DFT results

Within PBE, Zn3CdSe2STe in Pmm2 is found to have an energy of mixing from Cd4Se2STe and Zn4Se2STe in the Pmm2 structure of -0.689 meV/atom.